Relaxed structures from a DFT study of these cases:
- B on Si's site with added H near the interface of Si4O5N2 on Si(001)
- B on Si's site near the interface of Si4O5N2 on Si(001)

They can include metastable forms and reference structures, such as a clean host or a free molecule. Learned potentials proposed many of the starting structures, and made any amorphous part.

A periodic cell (BH7N22O54Si153, charge -1, net moment 1 μB), relaxed in r2SCAN:
237
Lattice="11.5491 0 0 0 11.5491 0 -0.5436 -0.5228 28.8671" pbc="T T T"
O 10.916 7.298 0.163
O 3.306 11.337 0.322
O 0.4 11.364 0.299
Si 10.305 11.425 0.506
Si 9.303 3.846 0.571
O 5.143 6.032 0.591
Si 4.949 11.26 0.627
Si 2.2 3.563 0.653
Si 4.572 7.545 0.654
Si 5.199 3.287 0.829
Si 9.473 7.457 1.008
Si 2.273 7.601 1.018
Si 1.849 11.364 1.124
Si 9.563 1.798 1.817
O 5.559 8.083 1.833
Si 5.47 5.245 2.038
Si 1.795 5.535 2.019
Si 9.555 9.59 1.966
Si 5.489 1.465 2.141
Si 1.839 1.84 2.238
Si 9.379 5.524 2.227
Si 5.537 9.673 2.288
Si 1.819 9.437 2.383
Si 7.587 1.737 3.273
Si 11.353 1.875 3.42
Si 7.389 5.62 3.415
Si 11.405 5.574 3.427
Si 7.618 9.668 3.395
Si 3.649 5.572 3.507
Si 11.34 9.472 3.521
Si 3.699 1.74 3.637
Si 3.691 9.581 3.742
Si 7.497 3.673 4.742
Si 7.499 7.624 4.709
Si 7.585 -0.051 4.827
Si 11.362 -0.084 4.793
Si 11.356 7.513 4.816
Si 3.698 3.704 4.923
Si 11.375 3.725 4.865
Si 3.698 7.527 4.876
Si 3.642 -0.086 5.058
Si 9.408 7.553 6.143
Si 5.658 -0.103 6.23
Si 9.477 -0.084 6.207
Si 1.742 3.706 6.244
Si 5.645 3.697 6.223
Si 9.413 3.735 6.176
Si 1.736 7.553 6.191
Si 5.64 7.575 6.189
Si 1.668 -0.095 6.263
Si 1.71 9.492 7.543
Si 9.445 9.496 7.521
Si 1.72 1.805 7.619
Si 5.626 1.792 7.598
Si 9.453 1.826 7.575
Si 1.743 5.652 7.588
Si 5.648 5.651 7.564
Si 9.419 5.666 7.567
Si 5.615 9.5 7.559
Si 3.678 1.783 8.923
Si 7.538 1.791 8.949
Si 3.696 5.664 8.926
Si 3.648 9.52 8.882
Si 7.537 9.509 8.917
Si 11.36 9.506 8.914
Si 11.359 1.81 8.965
Si 7.525 5.672 8.975
Si 11.362 5.674 8.952
Si -0.176 -0.135 10.309
Si 3.658 -0.133 10.283
Si 7.524 -0.134 10.315
Si -0.174 3.728 10.305
Si 3.683 3.707 10.268
Si 7.516 3.713 10.287
Si -0.15 7.629 10.316
Si 3.66 7.622 10.272
Si 7.508 7.624 10.322
Si 1.771 3.703 11.649
Si 5.592 3.728 11.644
Si 9.434 3.663 11.626
Si 9.463 7.63 11.642
Si 9.455 -0.155 11.678
Si 1.757 -0.144 11.68
Si 5.571 -0.131 11.653
Si 1.78 7.649 11.713
Si 5.552 7.74 11.664
Si 9.473 5.632 12.855
Si 5.517 5.745 12.863
Si 1.752 1.784 13.048
Si 5.552 1.785 13.008
Si 9.44 1.76 13.044
Si 1.76 5.637 12.975
Si 9.455 9.505 13.098
Si 1.975 9.572 13.149
Si 5.446 9.624 13.17
Si 7.501 5.783 14.054
Si -0.215 5.447 14.256
Si 3.684 5.678 14.347
B 3.715 9.797 14.257
Si -0.185 1.7 14.423
Si 7.477 1.714 14.366
Si 3.669 1.809 14.442
Si -0.085 9.439 14.383
Si 7.494 9.628 14.495
H 3.714 8.767 15.063
Si 7.318 3.843 15.269
Si -0.124 7.376 15.53
Si 3.734 -0.217 15.635
Si 7.503 7.556 15.607
Si 3.587 3.795 15.75
Si -0.179 -0.237 15.812
Si -0.283 3.592 15.82
Si 7.612 -0.035 16.045
Si 3.711 7.298 16.071
Si 9.053 3.844 16.732
Si 5.616 4.397 16.791
Si 9.478 7.074 16.771
Si 1.802 0.114 16.968
H 1.838 1.613 17.038
Si 5.798 6.729 16.988
Si 1.624 6.808 16.983
Si 1.662 4.335 17.07
Si 5.537 -0.092 17.236
N 9.283 5.41 17.411
Si 9.671 -0.06 17.465
O 8.297 2.729 17.756
O 5.332 10.069 18.169
O 6.026 3.895 18.34
O 1.306 7.785 18.276
N 5.628 1.289 18.392
N 9.774 7.608 18.419
O 10.22 1.095 18.535
O 6.296 6.903 18.544
O 9.476 10.211 18.46
Si 6.89 2.539 18.569
O 1.964 3.669 18.552
Si 9.706 5.981 18.944
Si 1.839 -0.098 19.321
Si 9.39 8.913 19.419
O 11.134 5.414 19.47
Si 4.416 9.898 19.519
N 3.551 -0.146 19.608
O 3.398 8.626 19.554
Si 1.791 8.336 19.704
Si 4.533 1.274 19.765
N 1.039 1.443 19.933
Si 7.153 7.023 19.907
Si 10.862 1.293 20.026
Si 1.914 2.993 20.023
N 7.804 8.63 20.015
O 7.405 2.259 20.073
N 8.5 5.892 20.136
N 1.178 9.959 20.057
N 3.478 2.481 20.559
O 1.362 7.065 20.717
O 7.561 -0.343 20.803
Si 0.449 5.663 20.826
O 10.366 9.004 20.771
O 5.407 9.665 20.781
O 10.594 -0.027 20.916
O 10.151 2.48 20.89
O 1.322 4.25 20.98
H 6.169 6.807 20.969
Si 7.007 9.708 21.054
Si 7.048 1.146 21.212
Si -0.107 10.176 21.179
N 5.368 1.119 21.324
Si 9.021 5.616 21.739
N 10.753 5.836 22.043
H 2.908 0.48 22.087
Si 3.882 1.574 22.053
O 8.622 4.128 22.234
Si 9.252 2.644 22.252
O 7.995 1.624 22.436
O 8.109 6.665 22.577
O 7.301 9.243 22.596
O 0.535 10.364 22.674
Si 7.229 7.794 23.317
O 5.642 7.401 23.376
O 3.954 2.027 23.625
O 10.172 2.425 23.556
H 1.273 4.734 23.74
Si 10.963 6.149 23.724
O 10.799 7.737 24.07
Si 1.01 10.885 24.159
H 7.076 4.379 24.342
N 0.867 5.458 24.318
O 3.229 8.085 24.339
O 2.519 -0.075 24.373
O 9.655 5.525 24.477
O 0.063 0.551 24.637
Si 4.708 7.506 24.694
Si 3.588 1.037 24.904
Si 10.491 1.666 24.94
N 7.836 7.745 24.922
N 0.88 9.479 25.125
N 7.111 4.951 25.175
Si 8.388 6.084 25.324
Si 10.906 8.75 25.339
O 4.921 0.271 25.418
O 4.599 6.025 25.387
O 9.791 9.913 25.432
Si 2.199 8.501 25.545
O 9.213 0.921 25.605
N 5.379 8.621 25.821
O 11.002 2.79 25.973
Si 1.353 5.549 25.971
Si 7.061 8.832 26.033
N 7.275 10.554 26.023
O 3.039 1.956 26.12
Si 5.736 5.144 26.175
O 1.816 7.077 26.223
Si 8.904 11.015 26.245
O 2.481 4.47 26.399
Si 5.935 -0.078 26.654
O 10.883 7.913 26.718
O 2.961 9.385 26.652
N 5.102 3.671 26.796
Si 3.408 3.285 27.013
N 0.007 5.257 27.012
N 8.87 6.157 26.95
Si 4.455 9.107 27.173
O 6.495 1.3 27.302
Si -0.393 3.616 27.348
O 6.296 6.035 27.424
Si 10.46 6.512 27.429
O 7.455 8.384 27.551
O 9.229 11.011 27.837
Si 6.083 2.754 27.933
N 5.1 10.544 27.881
Si 7.628 6.8 27.955
O 0.729 2.831 28.194
O 4.375 7.891 28.216
O 9.894 3.595 28.322
O 7.438 3.45 28.474
H 1.21 7.326 28.53
N 3.194 2.984 28.727

A periodic cell (BH7N22O54Si153, charge -1, net moment 1 μB), relaxed in r2SCAN:
237
Lattice="11.5491 0 0 0 11.5491 0 -0.5436 -0.5228 28.8671" pbc="T T T"
O 10.908 7.292 0.16
O 0.389 11.346 0.294
O 3.293 11.318 0.316
Si 10.294 11.417 0.498
Si 9.295 3.84 0.568
O 5.133 6.021 0.584
Si 4.56 7.533 0.647
Si 4.936 11.248 0.622
Si 2.191 3.555 0.653
Si 5.19 3.279 0.825
Si 9.464 7.446 1.004
Si 2.261 7.586 1.015
Si 1.837 11.348 1.119
Si 9.552 1.785 1.81
O 5.546 8.071 1.827
Si 5.459 5.235 2.032
Si 1.781 5.521 2.023
Si 9.542 9.578 1.961
Si 5.473 1.451 2.13
Si 1.826 1.824 2.232
Si 9.368 5.513 2.227
Si 5.523 9.66 2.284
Si 1.806 9.421 2.38
Si 7.569 1.715 3.258
Si 11.34 1.855 3.415
Si 7.374 5.605 3.41
Si 11.389 5.553 3.433
Si 7.603 9.648 3.39
Si 3.638 5.555 3.505
Si 11.325 9.452 3.518
Si 3.686 1.719 3.63
Si 3.678 9.561 3.74
Si 7.468 3.647 4.723
Si 7.482 7.606 4.707
Si 7.567 -0.069 4.819
Si 11.338 7.494 4.819
Si 11.347 11.444 4.791
Si 3.681 3.681 4.916
Si 11.353 3.698 4.869
Si 3.684 7.508 4.877
Si 3.628 11.443 5.053
Si 9.386 7.528 6.143
Si 9.457 -0.109 6.199
Si 1.728 3.677 6.24
Si 5.626 3.67 6.219
Si 9.37 3.696 6.158
Si 1.721 7.529 6.191
Si 5.625 7.553 6.191
Si 5.643 11.423 6.228
Si 1.655 11.431 6.259
Si 9.378 5.619 7.541
Si 1.696 9.471 7.541
Si 9.421 9.475 7.518
Si 1.704 1.778 7.619
Si 5.606 1.766 7.6
Si 9.411 1.796 7.571
Si 1.727 5.621 7.581
Si 5.629 5.623 7.559
Si 5.602 9.479 7.562
Si 3.663 1.748 8.931
Si 11.325 1.793 8.94
Si 3.681 5.633 8.925
Si 11.32 5.612 8.904
Si 3.634 9.492 8.884
Si 7.518 9.487 8.931
Si 11.34 9.484 8.903
Si 7.504 1.744 8.97
Si 7.502 5.637 8.974
Si 11.334 7.564 10.244
Si 3.657 -0.172 10.301
Si 11.332 -0.141 10.285
Si -0.18 3.694 10.3
Si 3.678 3.675 10.269
Si 7.508 3.678 10.29
Si 3.657 7.594 10.272
Si 7.483 7.594 10.322
Si 7.475 -0.178 10.365
Si 1.717 -0.127 11.631
Si 9.433 3.644 11.625
Si 5.588 3.678 11.646
Si 1.701 7.521 11.602
Si 9.444 7.61 11.63
Si 9.437 -0.154 11.689
Si 1.771 3.658 11.652
Si 5.541 7.703 11.689
Si 5.522 11.33 11.746
Si 9.48 5.618 12.845
Si 5.529 5.696 12.854
Si 1.543 9.469 12.863
Si 5.558 1.745 13.028
Si 1.772 5.594 12.976
Si 1.769 1.747 13.074
Si 9.448 1.761 13.066
Si 9.407 9.496 13.08
Si 5.475 9.513 13.309
Si 7.516 5.779 14.045
H 2.906 9.42 14.054
Si -0.207 5.452 14.247
Si 3.712 5.723 14.34
Si -0.166 1.715 14.447
Si 7.485 1.722 14.389
Si -0.204 9.427 14.395
Si 3.696 1.727 14.475
Si 7.526 9.626 14.522
B 4.001 9.449 14.757
Si 7.342 3.86 15.288
Si -0.081 7.377 15.528
Si 7.557 7.55 15.599
Si 3.639 3.793 15.732
Si -0.143 -0.233 15.814
Si -0.234 3.63 15.836
Si 3.838 7.65 15.812
Si 3.825 11.243 15.763
Si 7.643 -0.02 16.064
Si 9.089 3.864 16.743
Si 5.637 4.456 16.801
Si 9.524 7.09 16.767
Si 5.788 6.809 16.94
Si 1.792 6.946 16.879
Si 1.844 0.099 16.983
H 1.898 1.6 16.999
Si 1.756 4.406 17.045
Si 5.599 -0.054 17.311
N 9.308 5.434 17.407
Si 9.706 -0.041 17.465
O 8.325 2.771 17.785
O 1.412 7.852 18.215
O 5.413 10.114 18.255
N 5.666 1.346 18.429
O 6.057 3.957 18.352
N 9.793 7.637 18.417
O 10.254 1.121 18.527
O 2.004 3.737 18.542
O 6.291 6.977 18.509
O 9.494 10.24 18.466
Si 6.917 2.602 18.601
Si 9.713 6.009 18.941
Si 1.867 -0.062 19.33
Si 9.402 8.939 19.419
O 11.139 5.435 19.46
N 3.579 -0.105 19.627
O 3.438 8.667 19.587
Si 4.452 9.94 19.572
Si 1.827 8.375 19.678
Si 4.558 1.321 19.786
N 1.067 1.49 19.92
Si 7.147 7.064 19.878
Si 10.891 1.326 20.019
Si 1.941 3.044 20.009
N 7.814 8.665 20.017
N 1.201 9.989 20.047
O 7.423 2.317 20.108
N 8.496 5.925 20.12
N 3.499 2.529 20.566
O 1.365 7.101 20.671
O 7.575 -0.305 20.815
Si 0.458 5.699 20.809
O 10.381 9.033 20.768
O 5.424 9.703 20.846
O 10.631 0.004 20.908
O 10.172 2.504 20.887
H 6.163 6.837 20.938
O 1.338 4.292 20.969
Si 7.032 9.741 21.074
Si 7.063 1.184 21.232
Si -0.085 10.197 21.17
N 5.383 1.163 21.348
Si 9.024 5.644 21.721
N 10.76 5.868 22.027
H 2.909 0.529 22.087
Si 3.89 1.616 22.065
Si 9.273 2.67 22.249
O 8.641 4.153 22.219
O 8.018 1.65 22.453
O 8.109 6.682 22.567
O 7.341 9.266 22.61
O 0.55 10.372 22.668
Si 7.24 7.812 23.316
O 5.649 7.428 23.366
O 3.955 2.051 23.643
O 10.193 2.449 23.553
H 1.269 4.738 23.73
Si 10.963 6.161 23.714
O 10.8 7.746 24.068
Si 1.013 10.891 24.157
H 7.076 4.381 24.332
N 0.863 5.462 24.309
O 3.23 8.087 24.332
O 2.521 -0.066 24.367
O 9.655 5.533 24.465
O 0.061 0.555 24.631
Si 4.712 7.512 24.683
Si 3.587 1.044 24.908
Si 10.491 1.672 24.934
N 7.838 7.746 24.923
N 0.88 9.485 25.122
N 7.113 4.948 25.168
Si 8.388 6.084 25.317
Si 10.906 8.756 25.339
O 4.918 0.274 25.419
O 4.604 6.025 25.366
O 9.79 9.918 25.429
Si 2.198 8.502 25.538
O 9.209 0.925 25.588
N 5.379 8.618 25.82
O 10.997 2.789 25.976
Si 1.348 5.55 25.964
Si 7.06 8.831 26.034
N 7.272 10.554 26.021
O 3.031 1.954 26.128
Si 5.735 5.142 26.164
O 1.811 7.078 26.215
Si 8.9 11.021 26.236
O 2.478 4.472 26.393
O 2.96 9.384 26.645
Si 5.93 -0.081 26.654
O 10.88 7.916 26.717
N 5.096 3.672 26.791
N 8.868 6.155 26.944
Si 3.401 3.287 27.013
N 0.003 5.258 27.007
Si 4.452 9.101 27.17
O 6.489 1.298 27.302
Si -0.398 3.617 27.348
O 6.292 6.034 27.413
Si 10.457 6.513 27.424
O 7.453 8.381 27.552
O 9.224 11.02 27.829
Si 6.076 2.752 27.929
Si 7.624 6.795 27.948
N 5.096 10.538 27.879
O 0.721 2.83 28.194
O 4.364 7.883 28.211
O 9.888 3.598 28.322
O 7.431 3.447 28.471
H 1.199 7.309 28.527
N 3.186 2.983 28.726

A periodic cell (BH7N22O54Si153), relaxed in r2SCAN:
237
Lattice="11.5491 0 0 0 11.5491 0 -0.5436 -0.5228 28.8671" pbc="T T T"
O 10.915 7.295 0.164
O 3.306 11.332 0.327
O 0.399 11.358 0.303
Si 10.304 11.421 0.503
Si 9.301 3.845 0.57
O 5.15 6.028 0.595
Si 4.949 11.257 0.627
Si 2.197 3.559 0.654
Si 4.574 7.54 0.656
Si 5.197 3.284 0.828
Si 9.471 7.452 1.005
Si 2.273 7.593 1.016
Si 1.849 11.358 1.125
Si 9.563 1.794 1.815
O 5.557 8.077 1.841
Si 5.471 5.238 2.039
Si 1.793 5.53 2.022
Si 9.554 9.584 1.963
Si 5.488 1.461 2.141
Si 1.838 1.834 2.238
Si 9.379 5.52 2.229
Si 5.536 9.669 2.289
Si 1.819 9.428 2.38
Si 7.586 1.73 3.271
Si 11.352 1.868 3.419
Si 7.391 5.61 3.42
Si 11.403 5.566 3.431
Si 7.618 9.66 3.393
Si 3.649 5.566 3.508
Si 11.339 9.463 3.517
Si 3.698 1.733 3.636
Si 3.689 9.574 3.741
Si 7.5 3.661 4.745
Si 7.498 7.617 4.708
Si 7.584 -0.059 4.824
Si 11.354 7.507 4.816
Si 11.361 11.456 4.788
Si 3.699 3.696 4.922
Si 11.374 3.714 4.868
Si 3.697 7.521 4.876
Si 3.641 11.455 5.056
Si 9.406 7.544 6.143
Si 5.657 -0.113 6.226
Si 9.477 -0.097 6.201
Si 1.743 3.696 6.243
Si 5.645 3.685 6.223
Si 9.414 3.717 6.185
Si 1.734 7.545 6.19
Si 5.639 7.567 6.188
Si 1.666 -0.104 6.258
Si 1.707 9.486 7.54
Si 9.443 9.487 7.521
Si 1.72 1.793 7.616
Si 5.627 1.778 7.597
Si 9.454 1.8 7.584
Si 1.742 5.643 7.585
Si 5.648 5.642 7.56
Si 9.418 5.655 7.565
Si 5.615 9.492 7.557
Si 3.678 1.769 8.92
Si 3.696 5.653 8.92
Si 11.361 5.662 8.948
Si 3.646 9.511 8.877
Si 7.534 9.501 8.919
Si 11.358 9.497 8.913
Si 7.532 1.767 8.955
Si 11.367 1.787 8.971
Si 7.525 5.66 8.971
Si -0.169 -0.156 10.327
Si 7.516 -0.155 10.335
Si 3.657 -0.147 10.283
Si -0.178 3.713 10.295
Si 3.682 3.695 10.258
Si 7.521 3.698 10.277
Si -0.153 7.619 10.309
Si 3.658 7.612 10.263
Si 7.511 7.613 10.316
Si 1.767 3.681 11.631
Si 5.597 3.703 11.624
Si 9.434 3.656 11.621
Si 9.463 7.629 11.638
Si 1.774 -0.165 11.7
Si 5.552 -0.155 11.674
Si 9.454 -0.152 11.688
Si 1.777 7.631 11.704
Si 5.552 7.723 11.652
Si 9.479 5.629 12.843
Si 5.544 5.721 12.832
Si 1.744 1.776 13.049
Si 5.556 1.775 13.008
Si 1.743 5.615 12.95
Si 9.438 1.768 13.054
Si 9.453 9.505 13.093
Si 1.963 9.527 13.175
Si 5.455 9.577 13.198
Si 7.511 5.786 14.043
Si -0.215 5.447 14.251
Si 3.693 5.626 14.273
B 3.715 9.748 14.318
Si -0.185 1.707 14.433
Si 7.473 1.72 14.377
Si 3.667 1.789 14.428
Si -0.099 9.449 14.392
Si 7.507 9.642 14.502
Si 7.323 3.86 15.271
H 3.706 8.739 15.26
Si -0.135 7.383 15.516
Si 7.531 7.566 15.585
Si 3.732 -0.221 15.673
Si 3.6 3.779 15.742
Si -0.183 -0.227 15.819
Si -0.281 3.607 15.823
Si 3.73 7.256 15.98
Si 7.615 -0.023 16.056
Si 9.055 3.857 16.74
Si 5.613 4.417 16.792
Si 9.484 7.084 16.779
Si 1.792 0.123 16.983
H 1.847 1.623 17.024
Si 1.619 6.842 16.959
Si 5.831 6.768 16.969
Si 1.684 4.336 17.059
Si 5.547 -0.079 17.255
N 9.282 5.424 17.411
Si 9.672 -0.048 17.477
O 8.29 2.745 17.756
O 1.339 7.823 18.246
O 5.333 10.077 18.172
O 6.025 3.918 18.335
N 5.626 1.309 18.393
N 9.777 7.622 18.42
O 10.221 1.111 18.536
O 1.974 3.689 18.545
O 6.298 6.935 18.527
O 9.475 10.221 18.462
Si 6.887 2.558 18.578
Si 9.704 5.993 18.949
Si 1.84 -0.082 19.334
Si 9.389 8.926 19.426
O 11.136 5.427 19.458
Si 4.42 9.913 19.53
N 3.553 -0.132 19.605
O 3.405 8.64 19.551
Si 1.797 8.355 19.699
Si 4.533 1.291 19.774
N 1.04 1.461 19.929
Si 7.149 7.039 19.907
Si 10.862 1.308 20.032
Si 1.918 3.01 20.022
N 7.802 8.644 20.016
O 7.4 2.278 20.078
N 8.493 5.903 20.131
N 1.18 9.972 20.054
N 3.48 2.498 20.558
O 1.358 7.078 20.69
O 7.561 -0.327 20.8
Si 0.445 5.677 20.822
O 10.37 9.014 20.771
O 5.41 9.68 20.787
O 10.599 -0.017 20.912
O 10.15 2.492 20.893
O 1.321 4.266 20.969
H 6.15 6.815 20.951
Si 7.011 9.724 21.064
Si 7.048 1.16 21.22
Si -0.104 10.185 21.185
N 5.367 1.133 21.326
Si 9.017 5.63 21.74
N 10.751 5.851 22.035
H 2.903 0.499 22.082
Si 3.882 1.589 22.062
O 8.619 4.141 22.228
Si 9.252 2.658 22.259
O 7.994 1.637 22.44
O 8.101 6.685 22.561
O 7.305 9.257 22.601
O 0.541 10.37 22.672
Si 7.228 7.806 23.322
O 5.64 7.416 23.372
O 3.956 2.034 23.632
O 10.173 2.437 23.559
Si 10.962 6.156 23.723
H 1.239 4.703 23.753
O 10.804 7.743 24.07
Si 1.011 10.89 24.164
H 7.074 4.377 24.342
N 0.863 5.458 24.312
O 3.229 8.092 24.338
O 2.52 -0.069 24.369
O 9.646 5.532 24.461
O 0.06 0.557 24.629
Si 4.707 7.51 24.693
Si 3.588 1.04 24.91
Si 10.49 1.67 24.942
N 7.836 7.748 24.923
N 0.879 9.485 25.127
N 7.108 4.953 25.172
Si 8.385 6.085 25.323
Si 10.907 8.755 25.342
O 4.921 0.273 25.42
O 4.598 6.027 25.381
O 9.79 9.917 25.43
Si 2.198 8.504 25.545
O 9.212 0.925 25.603
N 5.379 8.621 25.823
O 11.003 2.793 25.974
Si 1.35 5.55 25.968
Si 7.06 8.833 26.037
N 7.275 10.556 26.025
O 3.035 1.956 26.124
Si 5.733 5.146 26.172
O 1.81 7.079 26.216
Si 8.903 11.018 26.244
O 2.478 4.47 26.397
Si 5.935 -0.077 26.656
O 10.881 7.915 26.719
O 2.96 9.382 26.656
N 5.099 3.673 26.796
N 8.87 6.156 26.948
Si 3.405 3.287 27.014
N 0.006 5.258 27.012
Si 4.455 9.106 27.175
O 6.494 1.301 27.304
Si -0.394 3.618 27.349
O 6.294 6.037 27.42
Si 10.46 6.513 27.428
O 7.456 8.384 27.554
O 9.229 11.014 27.836
Si 6.081 2.755 27.932
N 5.1 10.544 27.883
Si 7.627 6.798 27.952
O 0.724 2.831 28.199
O 4.377 7.892 28.223
O 9.89 3.596 28.322
O 7.434 3.452 28.48
H 1.21 7.315 28.528
N 3.192 2.985 28.729

A periodic cell (BH7N22O54Si153), relaxed in r2SCAN:
237
Lattice="11.5491 0 0 0 11.5491 0 -0.5436 -0.5228 28.8671" pbc="T T T"
O 10.915 7.292 0.163
O 3.307 11.329 0.328
O 0.399 11.354 0.304
Si 10.304 11.419 0.503
Si 9.3 3.842 0.571
O 5.155 6.025 0.599
Si 4.95 11.255 0.628
Si 2.197 3.556 0.652
Si 4.576 7.536 0.659
Si 5.196 3.283 0.825
Si 9.472 7.447 1.007
Si 2.275 7.586 1.02
Si 1.849 11.354 1.125
Si 9.563 1.79 1.817
O 5.558 8.075 1.843
Si 5.474 5.234 2.043
Si 1.794 5.523 2.027
Si 9.555 9.58 1.963
Si 5.489 1.46 2.14
Si 1.839 1.83 2.238
Si 9.381 5.515 2.232
Si 5.538 9.666 2.29
Si 1.821 9.424 2.381
Si 7.587 1.724 3.272
Si 11.354 1.863 3.419
Si 7.394 5.603 3.426
Si 11.403 5.558 3.437
Si 7.62 9.655 3.394
Si 3.651 5.561 3.512
Si 11.341 9.458 3.516
Si 3.7 1.728 3.636
Si 3.691 9.569 3.743
Si 7.501 7.613 4.711
Si 7.586 -0.064 4.826
Si 7.504 3.651 4.752
Si 11.357 7.503 4.817
Si 11.364 11.45 4.789
Si 3.702 3.688 4.926
Si 11.376 3.704 4.874
Si 3.7 7.516 4.879
Si 3.643 11.451 5.056
Si 9.41 7.542 6.144
Si 9.48 -0.104 6.203
Si 1.746 3.686 6.248
Si 5.648 3.676 6.229
Si 9.418 3.702 6.196
Si 1.736 7.541 6.192
Si 5.643 7.562 6.191
Si 5.66 11.429 6.228
Si 1.669 -0.111 6.26
Si 1.711 9.48 7.545
Si 9.447 9.485 7.526
Si 1.725 1.782 7.622
Si 5.63 1.767 7.604
Si 9.459 1.781 7.601
Si 1.745 5.636 7.585
Si 5.653 5.635 7.561
Si 9.424 5.65 7.559
Si 5.618 9.487 7.562
Si 3.682 1.752 8.928
Si 3.699 5.649 8.919
Si 11.363 5.658 8.945
Si 3.65 9.5 8.883
Si 7.537 9.498 8.924
Si 11.363 9.493 8.919
Si 7.531 1.747 8.969
Si 11.378 1.767 8.986
Si 7.534 5.658 8.964
Si 3.686 3.687 10.25
Si 3.662 -0.164 10.299
Si -0.184 3.707 10.289
Si 7.54 3.695 10.265
Si -0.15 7.613 10.308
Si 3.663 7.604 10.27
Si 7.519 7.608 10.314
Si -0.149 -0.175 10.357
Si 7.506 -0.172 10.364
Si 1.764 3.688 11.614
Si 5.614 3.719 11.598
Si 9.439 3.655 11.631
Si 9.469 7.627 11.636
Si 9.46 -0.155 11.698
Si 1.776 7.616 11.705
Si 5.564 7.713 11.651
Si 1.803 11.318 11.746
Si 5.534 11.334 11.718
Si 9.485 5.632 12.844
Si 5.543 5.716 12.833
Si 1.698 1.766 13.011
Si 5.608 1.78 12.958
Si 1.756 5.608 12.952
Si 9.441 1.765 13.07
Si 9.459 9.503 13.092
Si 2.002 9.45 13.247
Si 5.429 9.509 13.264
Si 7.516 5.8 14.036
Si 3.668 2.086 14.243
Si -0.207 5.463 14.248
Si 3.698 5.727 14.285
Si 7.471 1.736 14.399
Si -0.101 9.43 14.392
Si -0.182 1.721 14.462
B 3.732 9.383 14.494
Si 7.517 9.622 14.5
H 3.818 0.755 15.101
Si 7.323 3.883 15.273
Si -0.124 7.384 15.537
Si 7.532 7.563 15.599
Si 3.74 7.628 15.736
Si -0.182 -0.236 15.817
Si -0.265 3.639 15.833
Si 3.608 3.887 15.761
Si 3.732 10.87 15.873
Si 7.618 -0.037 16.053
Si 9.058 3.866 16.737
Si 5.63 4.486 16.791
Si 9.488 7.09 16.777
H 2.098 1.502 16.942
Si 1.733 6.937 16.884
Si 5.744 6.851 16.925
Si 1.791 0.031 17.014
Si 1.692 4.413 17.062
Si 5.594 -0.137 17.327
N 9.274 5.431 17.409
Si 9.672 -0.047 17.478
O 8.284 2.749 17.743
O 1.409 7.864 18.214
O 6.021 3.935 18.324
O 5.409 10.059 18.297
N 5.618 1.31 18.382
N 9.771 7.63 18.423
O 10.221 1.116 18.531
O 1.975 3.701 18.526
O 6.258 6.986 18.495
O 9.464 10.229 18.466
Si 6.879 2.572 18.563
Si 9.686 6 18.946
Si 1.84 -0.086 19.358
Si 9.374 8.93 19.429
O 11.113 5.42 19.454
N 3.557 -0.135 19.618
O 3.419 8.64 19.623
Si 4.432 9.91 19.615
Si 1.805 8.357 19.694
Si 4.528 1.298 19.77
N 1.042 1.468 19.916
Si 7.114 7.054 19.875
Si 10.862 1.313 20.027
Si 1.917 3.023 20.004
N 7.785 8.653 20.02
O 7.391 2.281 20.062
N 8.466 5.916 20.119
N 1.176 9.971 20.063
N 3.476 2.507 20.547
O 1.339 7.078 20.665
O 7.556 -0.32 20.803
Si 0.429 5.678 20.809
O 10.354 9.023 20.774
O 10.603 -0.01 20.909
O 10.149 2.496 20.887
H 6.124 6.819 20.926
O 5.404 9.691 20.887
O 1.313 4.271 20.955
Si 7.018 9.729 21.091
Si 7.044 1.17 21.212
Si -0.113 10.185 21.187
N 5.363 1.147 21.32
Si 9 5.639 21.725
N 10.739 5.857 22.025
H 2.893 0.516 22.078
Si 3.878 1.601 22.058
O 8.616 4.147 22.215
Si 9.251 2.666 22.253
O 7.99 1.649 22.43
O 8.091 6.684 22.562
O 7.348 9.268 22.622
O 0.531 10.371 22.675
Si 7.236 7.812 23.329
O 5.645 7.438 23.371
O 3.956 2.037 23.63
O 10.168 2.44 23.555
H 1.238 4.71 23.743
Si 10.954 6.158 23.714
O 10.798 7.745 24.066
Si 1.007 10.892 24.165
H 7.074 4.376 24.34
N 0.857 5.46 24.305
O 3.229 8.096 24.337
O 2.517 -0.067 24.364
O 9.644 5.532 24.461
O 0.058 0.56 24.629
Si 4.709 7.517 24.69
Si 3.587 1.04 24.907
Si 10.485 1.672 24.939
N 7.837 7.744 24.932
N 0.877 9.485 25.127
N 7.109 4.948 25.172
Si 8.384 6.081 25.325
Si 10.904 8.754 25.34
O 4.918 0.271 25.418
O 4.602 6.03 25.371
O 9.789 9.917 25.43
Si 2.197 8.504 25.544
O 9.207 0.924 25.598
N 5.378 8.621 25.828
O 10.997 2.792 25.973
Si 1.347 5.549 25.961
Si 7.06 8.831 26.043
N 7.273 10.553 26.028
O 3.034 1.956 26.121
Si 5.732 5.146 26.168
O 1.808 7.077 26.211
Si 8.902 11.018 26.243
O 2.476 4.471 26.39
Si 5.932 -0.079 26.655
O 10.878 7.912 26.716
O 2.957 9.38 26.658
N 5.097 3.674 26.794
Si 3.403 3.288 27.01
N 0.005 5.256 27.009
N 8.869 6.15 26.95
Si 4.452 9.104 27.178
O 6.49 1.302 27.301
Si -0.396 3.617 27.348
O 6.292 6.036 27.418
Si 10.459 6.51 27.427
O 7.456 8.381 27.561
O 9.231 11.017 27.835
Si 6.08 2.756 27.929
N 5.098 10.543 27.883
Si 7.626 6.794 27.954
O 0.725 2.83 28.196
O 4.374 7.891 28.227
O 9.892 3.595 28.325
O 7.434 3.449 28.479
H 1.213 7.306 28.531
N 3.191 2.986 28.727
